Simulation summary

We ran r2SCAN on Mg2ZnS3 in Cc and found that its average QTAIM charge of Mg is 1.67 e, its average QTAIM charge of Zn is 0.97 e and its average QTAIM charge of S is -1.44 e.
When Hf3CoNi2Al3 in P-62m is calculated with r2SCAN, the incompressibility is 159 GPa.
We ran r2SCAN on thio-LISICON Li4GeS4 and found that its mean Bader basin volume V_Bader of Li is 3.7 Å³, its mean Bader basin volume V_Bader of Ge is 12.8 Å³ and its mean Bader basin volume V_Bader of S is 35.1 Å³.
We ran r2SCAN+rVV10 on Cs4Th3PuS8 in R-3m and found that its Th-site Vzz is 12.8 ×10²¹ V/m², its η of the EFG at Th is 0.26, its Th quadrupolar coupling constant CQ (absolute value) is 963 MHz and its frequency of the uppermost Th NQR line is 285 MHz.